Calculated properties

crystal  case  theory  remark  result
bare Ru(0001) surface  Br atom (bonded to Ti, and to Ru of the surface; one of 2 alike) of intact adsorbed TiBr4, adsorbed at an areal density of 0.99/nm²  r2SCAN on r2SCAN+rVV10 geometries  partly dissociated, with a bond stretched by over 18%  ground-state partial charge on Br from Bader analysis -0.54 e; Q_Bader of Br (final state, incl. core-hole charge) -0.01 e; number of electrons gained by the adsorbate on core-hole formation from Bader analysis, which overestimates the charge transfer 0.66; range of initial-state Br 3d5/2 core-level shifts among like atoms (max − min) 0.07 eV
Ir(111), with a quarter layer of O in fcc hollows (2×2)  Br atom (bonded to Ir of the surface; one of 2 alike) of reacted Br2 (split into 2 × Br (on Ir)), coverage 0.98 per nm²  r2SCAN on r2SCAN+rVV10 geometries  other products may be lower  ground-state partial charge on Br from Bader analysis -0.26 e; Q_Bader of Br (final state, incl. core-hole charge) 0.12 e; number of electrons gained by the adsorbate on core-hole formation from Bader analysis, which overestimates the charge transfer 0.66